Computed values

Task: estimate the HISS result for near-interfacial O_i defect in an a-Hf0.5Zr0.5O2/a-SiO2 stack (on the a-Hf0.5Zr0.5O2 side, 5.8 Å from interface 2, bonds: 2 O at charge +2, 1 Hf and 2 Zr at charge -2) (remark: one site in one model; its depth differs with its charge; the same calculation in HSE06 missed its lab check).
Answer: +2/0 trap level above the valence band edge of amorphous Hf0.5Zr0.5O2 1.65 eV